DFT results

Formula, Space group, System, Theory, Remark, Result
AlSnTi₂, "P4/mmm, no. 123", "neutral carbon interstitial (Cᵢ), 32-atom cell, from the pure elements", PET-OMat-S (machine-learned potential), -, energy of formation -0.49 eV
LaRhSr₂, "R3m, no. 160", -, PBEsol, -, Θ_D (elastic) 138.1 K
I₅Na₄Tl(010) surface, "Immm, no. 71", 13.2 Å film, PBEsol, -, ionization energy 5.50 eV
O3 Rb1 U1, No. 221, "K incorporated on the Rb sublattice, on 1 of 8 sublattice sites", PBEsol, -, calculated largest spacing between adjacent energy levels near the Fermi level 2.100 eV; calculated energy separation between the highest filled and lowest empty states 0.294 eV
CGa₆V₁₀, "P3̄1m, no. 162", "molybdenum-on-vanadium substitution (Mo_V) (site 1 of 3), 1 in 20", PBEsol, -, density of states within about 0.4 eV of the Fermi energy 0.722 states/eV per atom
Hf3VN4, R-3m, -, HISS, -, density of states within about 0.4 eV of the Fermi energy 0.286 states/eV per atom
AsMn₂PPt₁₀, "I4/mmm, no. 139", -, LDA, -, heat of formation -0.29 eV/atom
GeLaNi, "P6₃/mmc, no. 194", -, HSE06, doubtful: it includes the strain energy of another functional's geometry, heat of formation -0.76 eV/atom
N₂SiSnTi₄, "P6̄m2, no. 187", "neutral silicon antisite on the tin site (SiSn), 32-atom cell, from the pure elements", optB88-vdW, doubtful: it includes the strain energy of another functional's geometry, energy of formation -0.70 eV
Ba₆CaMg, "I4/mmm, no. 139", -, r2SCAN, doubtful: it relaxed to a cell whose proportions differ from the given one's by over 8%, lowest zone-centre optic mode frequency (negative when imaginary) 37.50 cm^-1
KP, "P2₁2₁2₁, no. 19", -, HSE06, -, calculated bandgap 1.79 eV
ClHg₂O, "P1̄, no. 2", "nitrogen-on-oxygen substitution (NO), 1 in 8", HISS, -, calculated largest spacing between adjacent energy levels near the Fermi level 3.014 eV; calculated energy separation between the highest filled and lowest empty states 3.014 eV; net spin magnetisation per cell 1 μ_B; largest local spin magnetic moment μ_spin 0.793 μ_B